Calculations on CdHg₃Te₄ [P4̄3m, cubic] with Stillinger-Weber (force field) yield an energy of mixing ΔE_mix (reference states: CdTe and HgTe, both in space group F4̄3m) of 0.013 meV per atom.